DFT results

With r2SCAN+rVV10, we obtain for Ho(OH)2Cl (No. 11) an average net Bader charge per Ho atom of 2.25 e, an average net Bader charge per O atom of -1.33 e, an average net Bader charge per H atom of 0.59 e and an average net Bader charge per Cl atom of -0.77 e.

With r2SCAN+rVV10, we obtain for C7H3N4I (No. 4) an average net Bader charge per C atom of 0.32 e, an average net Bader charge per H atom of 0.12 e, an average net Bader charge per N atom of -0.72 e and an average net Bader charge per I atom of 0.31 e.

Calculations on CsCl-type LaAg with r2SCAN yield an average net Bader charge per La atom of 1.32 e and an average net Bader charge per Ag atom of -1.32 e.

With r2SCAN+U, we obtain for BaCrF5 (No. 15) an average net Bader charge per Ba atom of 1.75 e, an average net Bader charge per Cr atom of 2.08 e and an average net Bader charge per F atom of -0.77 e.